DFT results

compound & space group & method & remark & formation energy [eV per atom] \\
\hline
AlRuY & P-6m2 & r²SCAN & - & -0.46 \\
Au2Sc2Sr3O5Se2 & I4/mmm & GGA-PBEsol & - & -2.37 \\
Ga2Zn2Y & I4/mmm & r²SCAN & - & -0.48 \\
RhAsS & P2_13 & PET-OMAD-S+D3(BJ) (machine-learned potential) & - & -0.78 \\
Hg4PbSeTe4 & R3m & r²SCAN & - & -0.20 \\
Ba2Se3 & P-1 & PET-OMat-S (machine-learned potential) & doubtful: it relaxed to a cell whose proportions differ from the given one's by over 8% & -1.60 \\
ordered Pt4CoZn0.5Hg0.5 & I4/mmm & LDA & doubtful: it includes the strain energy of another functional's geometry & -0.09 \\
Al4Mo2Sc & I4/mmm & WC & - & -0.37 \\
AlSr2GeP & P2_1/m & r²SCAN & - & -0.89 \\
Cu3K2CsAs2 & R-3m & r²SCAN & - & -0.41 \\
YPd7 & Fm-3m & r2SCAN+D3(BJ)-ATM+SOC & - & -0.46 \\
CsRbKP & F-43m & r²SCAN & - & -0.29 \\